Na₃TeO₃F₃ (R3) by HSE12s+SOC -> computed energy band gap 4.95 eV